Calculated properties

## low-density amorphous InGaZnO4 (5.24 g/cm³), O atom (neighbours Ga at 1.84 Å (which has 3 O), Zn at 1.97 Å (4 O), In at 2.07 Å (5 O); 2.83 Å from the defect) at an O vacancy (charge +1; the missing O was bonded to 1 In, 1 Ga and 1 Zn; nearest metals Ga at 1.6 Å, Zn at 2.4 Å, In at 3.3 Å, Zn at 3.3 Å and Zn at 3.4 Å)
HSE06 on r²SCAN geometries results
remark: a learned potential made the glass; this form is never the stable one in HSE06
s-like net spin within the atom's PAW radius: 0.006 electrons
p-projected spin density integrated over the atomic PAW sphere: 0.060 electrons

## a-Ga-Zn-O (cation ratio Ga:Zn = 1:1), O atom (neighbours Ga at 1.84 Å (which has 4 O), Ga at 1.87 Å (3 O), Zn at 1.96 Å (3 O); 3.02 Å from the defect) at an O vacancy holding two H (charge +1; as H2; the missing O was bonded to 2 Ga and 2 Zn; nearest metals Ga at 1.9 Å, Zn at 2.4 Å, Zn at 3.0 Å, Zn at 3.0 Å and Ga at 3.1 Å)
LAK on r²SCAN geometries results
remark: a learned potential made the glass; this form is never the stable one in HSE06
s-like net spin within the atom's PAW radius: 0.016 electrons
p-projected spin density integrated over the atomic PAW sphere: 0.055 electrons

## a-Ga-Zn-O (cation ratio Ga:Zn = 5:1), Zn atom (neighbours O at 1.91, 2.00, 2.06, 2.16 and 2.34 Å; nearest metal Ga at 2.81 Å; 6.13 Å from the defect) at an O vacancy holding one H (charge 0; as H on metal; the missing O was bonded to 3 Ga; nearest metals Ga at 1.8 Å, Ga at 1.9 Å, Ga at 2.3 Å, Ga at 2.9 Å and Ga at 3.3 Å)
DFT-r2SCAN results
remark: a learned potential made the glass; this form is never the stable one in HSE06
s-like net spin within the atom's PAW radius: 0.008 electrons
p-projected spin density integrated over the atomic PAW sphere: 0.004 electrons
d component of the site-projected spin magnetisation (PAW sphere): 0.003 electrons

## amorphous 1:1:4 indium-gallium-zinc oxide, Zn atom (neighbours O at 1.94, 1.94 and 1.95 Å; H at 1.72 Å; nearest metal Zn at 3.00 Å; 1.72 Å from the defect) at interstitial H (charge 0; as H on metal; nearest metals Zn at 1.7 Å, Zn at 1.8 Å, Ga at 3.1 Å, Ga at 3.2 Å and Zn at 3.7 Å)
DFT-r2SCAN results
remark: a learned potential made the glass; the structure isn't a minimum in HSE06; this form is never the stable one in HSE06
s-like net spin within the atom's PAW radius: 0.003 electrons
p-projected spin density integrated over the atomic PAW sphere: 0.027 electrons
d component of the site-projected spin magnetisation (PAW sphere): 0.047 electrons

## amorphous 1:3:6 indium-gallium-zinc oxide, Ga atom (neighbours O at 1.81, 1.84 and 1.90 Å; nearest metal Ga at 2.73 Å; 1.64 Å from the defect) with the most spin in its sphere at an O vacancy (charge +1; the missing O was bonded to 2 Ga and 1 Zn; nearest metals Ga at 1.6 Å, Ga at 1.8 Å, Zn at 2.5 Å, Ga at 3.4 Å and Zn at 3.5 Å)
LAK on r²SCAN geometries results
remark: a learned potential made the glass; this form is never the stable one in HSE06
s-like net spin within the atom's PAW radius: 0.051 electrons
p-projected spin density integrated over the atomic PAW sphere: 0.088 electrons
d component of the site-projected spin magnetisation (PAW sphere): 0.012 electrons

## amorphous 2:1:2 indium-gallium-zinc oxide, In atom (neighbours O at 2.05, 2.07, 2.11 and 2.12 Å; nearest metal Zn at 2.95 Å; 2.16 Å from the defect) at an O vacancy (charge +1; the missing O was bonded to 3 In; nearest metals In at 2.1 Å, In at 2.2 Å, In at 2.6 Å, In at 3.3 Å and Zn at 3.5 Å)
DFT-r2SCAN results
remark: a learned potential made the glass; this form is never the stable one in HSE06
s-like net spin within the atom's PAW radius: 0.014 electrons
p-projected spin density integrated over the atomic PAW sphere: 0.009 electrons
d component of the site-projected spin magnetisation (PAW sphere): 0.005 electrons

## a-Ga-Zn-O (cation ratio Ga:Zn = 1:2), Ga atom (neighbours O at 1.87, 1.96, 2.00 and 2.21 Å; nearest metal Zn at 2.86 Å; 1.7 Å from the defect) with the most spin in its sphere at an O vacancy (charge +1; the missing O was bonded to 1 Ga and 2 Zn; nearest metals Ga at 1.7 Å, Zn at 1.9 Å, Zn at 2.3 Å, Ga at 3.0 Å and Ga at 3.5 Å)
DFT-r2SCAN results
remark: a learned potential made the glass; this form is never the stable one in HSE06
s-like net spin within the atom's PAW radius: 0.103 electrons
p-projected spin density integrated over the atomic PAW sphere: 0.080 electrons
d component of the site-projected spin magnetisation (PAW sphere): 0.006 electrons

## a-In-Zn-O (cation ratio In:Zn = 1:5), Zn atom (neighbours O at 1.96, 1.98, 2.01 and 2.12 Å; H at 1.76 Å; nearest metal Zn at 2.68 Å; 1.76 Å from the defect) at interstitial H (charge 0; as H on metal; nearest metals Zn at 1.7 Å, Zn at 1.8 Å, Zn at 2.9 Å, Zn at 3.2 Å and Zn at 3.2 Å)
LAK on r²SCAN geometries results
remark: a learned potential made the glass; this form is never the stable one in HSE06
s-like net spin within the atom's PAW radius: -0.009 electrons
p-projected spin density integrated over the atomic PAW sphere: -0.003 electrons
d component of the site-projected spin magnetisation (PAW sphere): 0.071 electrons

## amorphous Ga2O3, Ga atom (neighbours O at 1.83, 1.91, 1.91, 1.92 and 2.15 Å; nearest metal Ga at 2.96 Å; 4.05 Å from the defect) at an O vacancy (charge +1; the missing O was bonded to 3 Ga; nearest metals Ga at 1.7 Å, Ga at 2.0 Å, Ga at 2.3 Å, Ga at 3.1 Å and Ga at 3.2 Å)
DFT-r2SCAN results
remark: a learned potential made the glass; this form is never the stable one in HSE06
s-like net spin within the atom's PAW radius: 0.002 electrons
p-projected spin density integrated over the atomic PAW sphere: 0.002 electrons
d component of the site-projected spin magnetisation (PAW sphere): 0.001 electrons

## amorphous 1:3:2 indium-gallium-zinc oxide, O atom (neighbours Ga at 1.82 Å (which has 3 O), Ga at 1.93 Å (4 O), Zn at 2.11 Å (4 O); 1.92 Å from the defect) at an O vacancy (charge +1; the missing O was bonded to 3 Ga; nearest metals Ga at 1.7 Å, Ga at 1.8 Å, Ga at 1.9 Å, Zn at 3.5 Å and Zn at 3.5 Å)
LAK on r²SCAN geometries results
remark: a learned potential made the glass; this form is never the stable one in HSE06
s-like net spin within the atom's PAW radius: 0.007 electrons
p-projected spin density integrated over the atomic PAW sphere: 0.084 electrons

## amorphous 1:2:1 indium-gallium-zinc oxide, Zn atom (neighbours O at 1.87, 1.91 and 2.01 Å; nearest metal Ga at 3.11 Å; 2.41 Å from the defect) at an O vacancy (charge +1; the missing O was bonded to 1 In, 2 Ga and 1 Zn; nearest metals Ga at 1.8 Å, In at 2.4 Å, Ga at 2.4 Å, Zn at 2.4 Å and Ga at 3.5 Å)
LAK on r²SCAN geometries results
remark: a learned potential made the glass; this form is never the stable one in HSE06
s-like net spin within the atom's PAW radius: 0.001 electrons
p-projected spin density integrated over the atomic PAW sphere: 0.005 electrons
d component of the site-projected spin magnetisation (PAW sphere): 0.007 electrons

## amorphous Ga-Zn oxide (Ga:Zn = 1:5), Zn atom (neighbours O at 1.83, 1.93 and 2.02 Å; nearest metal Zn at 2.80 Å; 3.68 Å from the defect) at an O vacancy holding one H (charge 0; as H on metal; the missing O was bonded to 4 Zn; nearest metals Zn at 1.7 Å, Zn at 2.1 Å, Zn at 2.2 Å, Zn at 2.7 Å and Ga at 3.2 Å)
HSE06 on r²SCAN geometries results
remark: a learned potential made the glass; it may ionize in a larger cell; this form is never the stable one in HSE06
s-like net spin within the atom's PAW radius: 0.006 electrons
p-projected spin density integrated over the atomic PAW sphere: 0.003 electrons
d component of the site-projected spin magnetisation (PAW sphere): 0.000 electrons

## amorphous 5:1:6 indium-gallium-zinc oxide, H atom (neighbours In at 1.78 Å (which has 4 O); nearest O at 2.45 and 2.47 Å) at an O vacancy holding one H (charge 0; as H on metal; the missing O was bonded to 2 In and 2 Zn; nearest metals In at 2.0 Å, Zn at 2.0 Å, In at 2.2 Å, Zn at 2.7 Å and Ga at 3.6 Å)
HSE06 on r²SCAN geometries results
remark: a learned potential made the glass; this form is never the stable one in HSE06
s-like net spin within the atom's PAW radius: 0.016 electrons

## amorphous In-Zn oxide (In:Zn = 1:1), In atom (neighbours O at 2.03, 2.12, 2.12, 2.35, 2.38 and 2.54 Å; nearest metal Zn at 3.15 Å; 4.85 Å from the defect) at an O vacancy (charge +1; the missing O was bonded to 4 In; nearest metals In at 1.9 Å, In at 2.2 Å, In at 2.7 Å, In at 2.7 Å and Zn at 3.1 Å)
DFT-r2SCAN results
remark: a learned potential made the glass; it may ionize in a larger cell; this form is never the stable one in HSE06
s-like net spin within the atom's PAW radius: 0.002 electrons
p-projected spin density integrated over the atomic PAW sphere: 0.001 electrons
d component of the site-projected spin magnetisation (PAW sphere): 0.000 electrons

## amorphous 4:2:3 indium-gallium-zinc oxide, O atom (neighbours Zn at 1.91 Å (which has 4 O), Zn at 1.97 Å (4 O), In at 2.15 Å (5 O), In at 2.36 Å (6 O); 2.5 Å from the defect) at an O vacancy holding one H (charge 0; as H on metal; the missing O was bonded to 1 In, 1 Ga and 2 Zn; nearest metals In at 1.7 Å, In at 2.2 Å, In at 2.3 Å, Zn at 2.9 Å and Ga at 3.4 Å)
DFT-r2SCAN results
remark: a learned potential made the glass; this form is never the stable one in HSE06
s-like net spin within the atom's PAW radius: 0.003 electrons
p-projected spin density integrated over the atomic PAW sphere: 0.041 electrons

## amorphous 2:1:3 indium-gallium-zinc oxide, In atom (neighbours O at 2.05, 2.14, 2.20, 2.21 and 2.32 Å; nearest metal Zn at 3.02 Å; 2.32 Å from the defect) at an O vacancy (charge +1; the missing O was bonded to 1 In, 1 Ga and 1 Zn; nearest metals Ga at 2.0 Å, Zn at 2.2 Å, In at 2.3 Å, In at 2.9 Å and Zn at 3.2 Å)
HSE06 on r²SCAN geometries results
remark: a learned potential made the glass; this form is never the stable one in HSE06
s-like net spin within the atom's PAW radius: 0.007 electrons
p-projected spin density integrated over the atomic PAW sphere: 0.005 electrons
d component of the site-projected spin magnetisation (PAW sphere): 0.003 electrons

## a-Ga-Zn-O (cation ratio Ga:Zn = 2:1), Ga atom (neighbours O at 1.82, 1.86 and 1.94 Å; nearest metal Zn at 2.96 Å; 1.9 Å from the defect) with the most spin in its sphere at an O vacancy (charge +1; the missing O was bonded to 2 Ga and 1 Zn; nearest metals Ga at 1.9 Å, Zn at 2.0 Å, Ga at 2.2 Å, Ga at 3.2 Å and Ga at 3.5 Å)
DFT-r2SCAN results
remark: a learned potential made the glass; this form is never the stable one in HSE06
s-like net spin within the atom's PAW radius: 0.141 electrons
p-projected spin density integrated over the atomic PAW sphere: 0.124 electrons
d component of the site-projected spin magnetisation (PAW sphere): 0.005 electrons

## a-In-Ga-O (cation ratio In:Ga = 1:1), O atom (neighbours Ga at 1.87 Å (which has 3 O), Ga at 1.94 Å (4 O), In at 2.04 Å (4 O); 2.58 Å from the defect) at an O vacancy (charge +1; the missing O was bonded to 1 In and 2 Ga; nearest metals Ga at 1.8 Å, Ga at 1.9 Å, In at 2.3 Å, In at 3.5 Å and Ga at 3.6 Å)
LAK on r²SCAN geometries results
remark: a learned potential made the glass; this form is never the stable one in HSE06
s-like net spin within the atom's PAW radius: 0.007 electrons
p-projected spin density integrated over the atomic PAW sphere: 0.063 electrons

## a-In-Zn-O (cation ratio In:Zn = 1:2), In atom (neighbours O at 2.07, 2.12, 2.14, 2.19 and 2.24 Å; nearest metal Zn at 3.04 Å; 3.31 Å from the defect) at interstitial H (charge 0; as H on metal; nearest metals Zn at 1.7 Å, Zn at 1.8 Å, Zn at 2.5 Å, Zn at 3.1 Å and In at 3.3 Å)
DFT-r2SCAN results
remark: a learned potential made the glass; the structure isn't a minimum in HSE06; this form is never the stable one in HSE06
s-like net spin within the atom's PAW radius: -0.002 electrons
p-projected spin density integrated over the atomic PAW sphere: -0.002 electrons
d component of the site-projected spin magnetisation (PAW sphere): 0.000 electrons

## a-In-Ga-O (cation ratio In:Ga = 1:5), O atom (neighbours Ga at 1.84 Å (which has 4 O), Ga at 1.92 Å (6 O), In at 2.14 Å (6 O); 2.31 Å from the defect) at interstitial H (charge 0; as H on metal; nearest metals Ga at 2.2 Å, In at 2.8 Å, Ga at 2.8 Å, Ga at 3.0 Å and Ga at 3.1 Å)
HSE06 on r²SCAN geometries results
remark: a learned potential made the glass; the structure isn't a minimum in HSE06; this form is never the stable one in HSE06
s-like net spin within the atom's PAW radius: 0.004 electrons
p-projected spin density integrated over the atomic PAW sphere: 0.041 electrons

## a-In-Zn-O (cation ratio In:Zn = 2:1), In atom (neighbours O at 2.07, 2.10 and 2.14 Å; nearest metal Zn at 2.90 Å; 1.77 Å from the defect) with the most spin in its sphere at an O vacancy (charge +1; the missing O was bonded to 2 In and 2 Zn; nearest metals In at 1.8 Å, Zn at 2.3 Å, Zn at 2.6 Å, In at 2.6 Å and Zn at 3.3 Å)
LAK on r²SCAN geometries results
remark: a learned potential made the glass; it may ionize in a larger cell; this form is never the stable one in HSE06
s-like net spin within the atom's PAW radius: 0.143 electrons
p-projected spin density integrated over the atomic PAW sphere: 0.089 electrons
d component of the site-projected spin magnetisation (PAW sphere): 0.000 electrons

## amorphous In-Ga oxide (In:Ga = 1:2), In atom (neighbours O at 2.08, 2.13, 2.17, 2.18, 2.25 and 2.36 Å; nearest metal Ga at 2.98 Å; 6.02 Å from the defect) at an O vacancy holding one H (charge 0; as H on metal; the missing O was bonded to 2 In and 1 Ga; nearest metals Ga at 1.6 Å, In at 2.2 Å, In at 2.7 Å, Ga at 3.1 Å and Ga at 3.4 Å)
LAK on r²SCAN geometries results
remark: a learned potential made the glass; this form is never the stable one in HSE06
s-like net spin within the atom's PAW radius: 0.009 electrons
p-projected spin density integrated over the atomic PAW sphere: 0.006 electrons
d component of the site-projected spin magnetisation (PAW sphere): 0.002 electrons

## amorphous 3:1:1 indium-gallium-zinc oxide, O atom (neighbours Zn at 1.95 Å (which has 4 O), In at 2.14 Å (5 O), In at 2.17 Å (5 O), In at 2.33 Å (6 O); 2.84 Å from the defect) at an O vacancy (charge +1; the missing O was bonded to 3 In and 1 Zn; nearest metals In at 2.1 Å, In at 2.3 Å, Zn at 2.6 Å, In at 2.7 Å and Zn at 2.9 Å)
HSE06 on r²SCAN geometries results
remark: a learned potential made the glass; it may ionize in a larger cell; this form is never the stable one in HSE06
s-like net spin within the atom's PAW radius: 0.014 electrons
p-projected spin density integrated over the atomic PAW sphere: 0.041 electrons

## amorphous 1:4:1 indium-gallium-zinc oxide, In atom (neighbours O at 2.11, 2.11, 2.17, 2.19, 2.26 and 2.57 Å; nearest metal Ga at 3.29 Å; 5.13 Å from the defect) at an O vacancy (charge +1; the missing O was bonded to 1 Ga and 2 Zn; nearest metals Ga at 1.8 Å, Zn at 2.0 Å, Zn at 2.3 Å, Ga at 3.2 Å and Ga at 3.5 Å)
DFT-r2SCAN results
remark: a learned potential made the glass; this form is never the stable one in HSE06
s-like net spin within the atom's PAW radius: 0.003 electrons
p-projected spin density integrated over the atomic PAW sphere: 0.002 electrons
d component of the site-projected spin magnetisation (PAW sphere): 0.000 electrons